Within PBE, Co5Si2 (R-3m) is found to have a total magnetic moment per atom of 0.83 Bohr magnetons per atom. Within r2SCAN, Nd2CrO4 (I4/mmm) (remark: 4f moments left out) is found to have a total magnetic moment per atom of 0.00 Bohr magnetons per atom. Within r2SCAN, Co2MnGe (Fm-3m) is found to have a total magnetic moment per atom of 1.25 Bohr magnetons per atom. In experiments on Co2MnGe (Fm-3m), the saturation moment per atom is 1.21 μB (L2_1). Within r2SCAN, Y4Zn2As2O5 (R-3m) is found to have a total magnetic moment per atom of 0.00 Bohr magnetons per atom.